DFT results

Crystal & System & Theory & ⁶⁹Ga quadrupolar coupling constant C$_Q$ [MHz] & Voronoi spin population of the atom [electrons] \\
\hline
GaN (gallium nitride) & Mg atom occupying a Ga lattice site paired with a Mn atom occupying a Ga lattice site (MgGa–MnGa), charge -1, spin 2, about Cs symmetry, nucleus: Ga with 4 N at 1.95 to 1.96 Å, 3.17 Å from the atom with the most spin, mean of 2 alike & r2SCAN on HSE06 geometries & 2.55 & 0.004 \\